DFT results

- a-InGaZnO<sub>4</sub> obtained at a quenching rate of 3 K ps⁻¹, O atom (bonded to 3 In and 1 Ga; 3.05 Å from the defect) at an O vacancy (charge +2; the missing O was bonded to 1 In, 1 Ga and 1 Zn; nearest metals Zn at 2.2 Å, Ga at 2.5 Å, In at 2.7 Å, Ga at 3.2 Å and In at 3.4 Å): r²SCAN (remark: such values missed their lab check; a learned potential made the glass) ¹⁷O C_Q -2.54 MHz, electric field gradient asymmetry parameter 0.33
- amorphous In-Ga-Zn oxide (In:Ga:Zn = 2:1:1), O atom (bonded to 1 In and 2 Ga; 3.76 Å from the defect) at an O vacancy holding two H (charge +2; as one H on metal and a hydroxyl; the missing O was bonded to 4 In; nearest metals In at 2.0 Å, In at 2.3 Å, In at 2.4 Å, In at 2.7 Å and In at 3.6 Å): HSE06 on r2SCAN geometries (remark: such values missed their lab check; a learned potential made the glass) ¹⁷O C_Q 4.10 MHz
- amorphous In-Ga-Zn oxide (In:Ga:Zn = 1:2:1), O atom (of a hydroxyl; neighbours Zn at 1.92 Å (which has 4 O), Zn at 1.99 Å (5 O); H at 0.964 Å; 0.96 Å from the defect) at interstitial H (charge +1; as a hydroxyl; nearest metals Zn at 2.4 Å, Zn at 2.5 Å, Zn at 2.7 Å, Ga at 3.1 Å and Ga at 3.1 Å): r²SCAN (remark: such values missed their lab check; a learned potential made the glass; the sign means little, as η is near 1) ¹⁷O C_Q 7.51 MHz, electric field gradient asymmetry parameter 0.85
- amorphous indium-gallium oxide (1:1 In:Ga), O atom (bonded to 1 In and 2 Ga at 1.82 to 2.19 Å), sample 1, generated by quenching, no defect introduced: r2SCAN with semicore states (remark: such values missed their lab check; a learned potential made the glass) ¹⁷O C_Q 6.80 MHz
- amorphous In-Ga-Zn oxide (In:Ga:Zn = 2:2:1), O atom (bonded to 2 In and 1 Ga; 1.82 Å from the defect) at interstitial H (charge +1; as a hydroxyl; nearest metals In at 2.4 Å, In at 2.6 Å, Ga at 2.7 Å, In at 3.1 Å and In at 3.3 Å): LAK on r2SCAN geometries (remark: such values missed their lab check; a learned potential made the glass; includes a lasting rearrangement of the glass) ¹⁷O C_Q 4.45 MHz
- amorphous In-Ga-Zn-O (In:Ga:Zn = 2:1:2), O atom (bonded to 3 In and 1 Zn at 1.96 to 2.25 Å), sample 4, generated by quenching, no defect introduced: r²SCAN (remark: such values missed their lab check; a learned potential made the glass) ¹⁷O C_Q -1.74 MHz, electric field gradient asymmetry parameter 0.70
- amorphous gallium-zinc oxide (1:2 Ga:Zn), O atom (bonded to 1 Ga and 2 Zn; to 1 Ga and 3 Zn without the defect; 3.86 Å from the defect) at interstitial H (charge -1; as a hydroxyl; nearest metals Zn at 2.5 Å, Zn at 2.7 Å, Zn at 2.8 Å, Ga at 2.9 Å and Ga at 3.0 Å): HSE06 on r2SCAN geometries (remark: such values missed their lab check; a learned potential made the glass; it may ionize in a larger cell; metals trap two of the electrons, and in HSE06 such forms are almost never as stable as charge +1) ¹⁷O C_Q 4.70 MHz
- amorphous indium-gallium oxide (1:5 In:Ga), O atom (bonded to 1 In and 2 Ga; 2.36 Å from the defect) at interstitial H (charge +1; as a hydroxyl; nearest metals In at 2.4 Å, Ga at 2.5 Å, In at 2.6 Å, Ga at 3.0 Å and Ga at 3.4 Å): HSE06 on r2SCAN geometries (remark: such values missed their lab check; a learned potential made the glass) ¹⁷O C_Q 5.68 MHz
- amorphous In-Ga-Zn-O (In:Ga:Zn = 1:1:2), O atom (bonded to 2 In and 1 Zn; 3.76 Å from the defect) at interstitial H (charge +1; as a hydroxyl; nearest metals Ga at 2.3 Å, Zn at 2.4 Å, Ga at 2.7 Å, Zn at 2.9 Å and Ga at 3.6 Å): r²SCAN (remark: such values missed their lab check; a learned potential made the glass) ¹⁷O C_Q 3.76 MHz, electric field gradient asymmetry parameter 0.66
- amorphous In-Ga oxide (In:Ga = 3:1), O atom (neighbours Ga at 1.83 Å (which has 4 O), Ga at 1.87 Å (4 O), In at 2.27 Å (6 O); 2.13 Å from the defect) at an O vacancy (charge +2; the missing O was bonded to 1 In and 2 Ga; nearest metals Ga at 2.0 Å, Ga at 2.1 Å, In at 2.2 Å, Ga at 3.2 Å and In at 3.2 Å): HSE06 on r2SCAN geometries (remark: such values missed their lab check; a learned potential made the glass) ¹⁷O C_Q 5.57 MHz, electric field gradient asymmetry parameter 0.38
- amorphous In-Ga-Zn-O (In:Ga:Zn = 5:1:3), O atom (bonded to 2 In and 2 Zn; 3.80 Å from the defect) at interstitial H (charge -1; as H on metal; nearest metals In at 1.8 Å, In at 2.3 Å, In at 2.4 Å, Zn at 2.7 Å and In at 3.4 Å): HSE06 on r2SCAN geometries (remark: such values missed their lab check; a learned potential made the glass; usually not the lowest form at this charge; includes a lasting rearrangement of the glass) ¹⁷O C_Q 2.60 MHz
- amorphous In-Ga-Zn-O (In:Ga:Zn = 3:1:2), O atom (bonded to 3 Zn at 1.86 to 1.96 Å), sample 7, generated by quenching, no defect introduced: r2SCAN with semicore states (remark: such values missed their lab check; a learned potential made the glass) ¹⁷O C_Q 4.68 MHz
- amorphous indium-gallium oxide (2:1 In:Ga), O atom (bonded to 1 In and 3 Ga; 2.89 Å from the defect) at interstitial H (charge -1; as a hydroxyl; nearest metals Ga at 2.4 Å, In at 2.5 Å, Ga at 2.6 Å, In at 2.6 Å and In at 2.7 Å): HSE06 on r2SCAN geometries (remark: such values missed their lab check; a learned potential made the glass; metals trap two of the electrons, and in HSE06 such forms are almost never as stable as charge +1) ¹⁷O C_Q 2.65 MHz
- amorphous In-Ga-Zn oxide (In:Ga:Zn = 1:1:4), O atom (bonded to 2 In, 1 Ga and 1 Zn at 1.88 to 2.36 Å), defect-free, quenched sample 4: LAK on r2SCAN geometries (remark: such values missed their lab check; a learned potential made the glass) ¹⁷O C_Q 1.71 MHz
- amorphous In-Ga-Zn-O (In:Ga:Zn = 1:3:2), O atom (bonded to 4 Zn; 2.89 Å from the defect) at interstitial H (charge -1; as a hydroxyl; nearest metals Ga at 2.4 Å, Ga at 2.5 Å, Zn at 2.6 Å, Zn at 2.7 Å and In at 2.8 Å): LAK on r2SCAN geometries (remark: such values missed their lab check; a learned potential made the glass; metals trap two of the electrons, and in HSE06 such forms are almost never as stable as charge +1) ¹⁷O C_Q -2.05 MHz
- amorphous In-Ga-Zn-O (In:Ga:Zn = 4:2:3), O atom (bonded to 1 In, 1 Ga and 1 Zn; 3.57 Å from the defect) at an O vacancy (charge +2; the missing O was bonded to 1 In, 1 Ga and 1 Zn; nearest metals Zn at 2.2 Å, In at 2.2 Å, Ga at 2.3 Å, Zn at 3.3 Å and In at 3.4 Å): r²SCAN (remark: such values missed their lab check; a learned potential made the glass) ¹⁷O C_Q 2.73 MHz, electric field gradient asymmetry parameter 0.68
- amorphous In-Ga-Zn oxide (In:Ga:Zn = 1:3:6), O atom (bonded to 1 In and 3 Zn; 3.27 Å from the defect) at an O vacancy holding one H (charge +1; as H on metal; the missing O was bonded to 1 In and 2 Zn; nearest metals Zn at 1.9 Å, In at 2.1 Å, Zn at 2.4 Å, Zn at 3.0 Å and Zn at 3.0 Å): LAK on r2SCAN geometries (remark: such values missed their lab check; a learned potential made the glass) ¹⁷O C_Q 1.62 MHz
- amorphous In-Ga-Zn-O (In:Ga:Zn = 5:1:6), O atom (bonded to 1 In and 3 Zn; to 1 In and 2 Zn without the defect; 3.98 Å from the defect) at interstitial H (charge -1; as a hydroxyl; nearest metals Zn at 2.4 Å, Zn at 2.5 Å, In at 2.5 Å, Zn at 2.5 Å and In at 2.9 Å): LAK on r2SCAN geometries (remark: such values missed their lab check; a learned potential made the glass; metals trap two of the electrons, and in HSE06 such forms are almost never as stable as charge +1; includes a lasting rearrangement of the glass) ¹⁷O C_Q 4.46 MHz
- amorphous indium-zinc oxide (1:3 In:Zn), O atom (bonded to 2 In and 2 Zn; 3.72 Å from the defect) at interstitial H (charge -1; as a hydroxyl; nearest metals Zn at 2.3 Å, Zn at 2.3 Å, Zn at 2.4 Å, Zn at 2.5 Å and Zn at 2.7 Å): LAK on r2SCAN geometries (remark: such values missed their lab check; a learned potential made the glass; it may ionize in a larger cell; metals trap two of the electrons, and in HSE06 such forms are almost never as stable as charge +1; includes a lasting rearrangement of the glass) ¹⁷O C_Q -3.35 MHz
- amorphous In-Ga-Zn oxide (In:Ga:Zn = 4:1:1), O atom (bonded to 3 In; 3.06 Å from the defect) at an O vacancy holding one H (charge -1; as H on metal; the missing O was bonded to 3 In and 1 Zn; nearest metals Zn at 1.6 Å, In at 2.1 Å, In at 2.2 Å, In at 3.6 Å and In at 3.7 Å): r²SCAN (remark: such values missed their lab check; a learned potential made the glass; it may ionize in a larger cell; metals trap two of the electrons, and in HSE06 such forms are almost never as stable as charge +1; includes a lasting rearrangement of the glass) ¹⁷O C_Q 5.04 MHz, electric field gradient asymmetry parameter 0.41
- amorphous In-Ga-Zn-O (In:Ga:Zn = 10:1:1), O atom (of a hydroxyl; neighbours Zn at 2.13 Å (which has 5 O), In at 2.20 Å (6 O), In at 2.28 Å (5 O); H at 1.003 Å; 1.0 Å from the defect) at interstitial H (charge +1; as a hydroxyl; nearest metals Zn at 2.4 Å, In at 2.6 Å, Ga at 2.6 Å, In at 2.7 Å and In at 2.8 Å): HSE06 on r2SCAN geometries (remark: such values missed their lab check; a learned potential made the glass) ¹⁷O C_Q -3.73 MHz, electric field gradient asymmetry parameter 0.69
- amorphous indium-zinc oxide (5:1 In:Zn), O atom (bonded to 2 In and 1 Zn; to 3 In and 1 Zn without the defect; 3.85 Å from the defect) at an O vacancy holding two H (charge 0; as two H on metals; the missing O was bonded to 4 In and 1 Zn; nearest metals Zn at 1.7 Å, In at 2.4 Å, In at 2.6 Å, In at 2.7 Å and In at 2.7 Å): LAK on r2SCAN geometries (remark: such values missed their lab check; a learned potential made the glass) ¹⁷O C_Q 4.13 MHz
- amorphous Ga2O3, O atom (bonded to 3 Ga; 3.96 Å from the defect) at interstitial H (charge +1; as a hydroxyl; nearest metals Ga at 2.4 Å, Ga at 2.5 Å, Ga at 2.6 Å, Ga at 2.6 Å and Ga at 2.7 Å): r²SCAN (remark: such values missed their lab check; a learned potential made the glass) ¹⁷O C_Q 5.14 MHz, electric field gradient asymmetry parameter 0.27
- amorphous In-Ga-Zn-O (In:Ga:Zn = 2:3:1), O atom (bonded to 1 In and 3 Ga at 1.84 to 2.25 Å), sample 1, generated by quenching, no defect introduced: r2SCAN with semicore states (remark: such values missed their lab check; a learned potential made the glass) ¹⁷O C_Q 3.35 MHz